compound, space group, case, functional, mean sizes of spin moments in atomic spheres (Ni) [μB]
LuxY1−xNiO3 (x = 0.75), "P2_1/c, monoclinic", disordered solid solution, r²SCAN+U, 1.06